AgInSe2 (silver indium diselenide) (space group R-3m, No. 166), (11-20)-oriented surface, slab thickness = 9.9 Å by DFT-r2SCAN -> surface energy 0.55 J m⁻²
Ca2LaInSeS3 (space group Pm, No. 6) by DFT-HSE06 -> me* 0.53 mₑ
BaRh6Ge4 (space group P-6m2), neutral Rh vacancy (5-fold site), 33-atom cell by DFT-r2SCAN -> density of electronic states g(E) within roughly 0.4 eV on either side of the Fermi level 0.389 states/eV per atom
SbBrCl3 (space group P1, No. 1) by r2SCAN+D3(BJ) -> unit cell dimension a 6.808 Å, lattice parameter b 6.867 Å, lattice constant c 7.628 Å
MoNiAu2(110) (space group P4mm, No. 99), slab thickness = 5.8 Å by DFT-PBEsol -> work function 4.92 eV
MgFeNi2C (space group P4/mmm, No. 123) by DFT-HSE06 -> density of electronic states g(E) within roughly 0.4 eV on either side of the Fermi level 0.173 states/eV per atom, spin polarization ratio near the Fermi energy -12.86 %, largest on-site spin moment 2.772 μ_B
In2Ga3P4As(010) (space group Cm, No. 8), slab thickness = 4.0 Å by DFT-PBEsol -> EA 3.73 eV
HgSn3SbAs(100) (space group P21/m, No. 11), slab thickness = 8.7 Å by BEEF-vdW -> calculated energy gap 0.00 eV